DFT results

According to BEEF-vdW on rev-vdW-DF2 geometries, an ordered monolayer of the phosphonic acid C12H27O3P (R-PO(OH)2 → RPO3* + H2, R = dodecyl) on bare (111)-oriented copper surface (areal density 4.55 nm⁻², 1-molecule supercell) (remark: not checked against measurements) has a reaction energy per molecule (from the uncoated surface and the gas, negative if favourable) of -0.96 eV and a work function of the uncoated surface of 4.98 eV.